TiWAl₆ (C2/m), neutral Al vacancy (next to 8 Al, 3 Ti and 1 W), relative to the pure elements, supercell of 24 atoms by LAK (remark: doubtful: it includes the strain energy of another functional's geometry) → defect formation energy 2.4 eV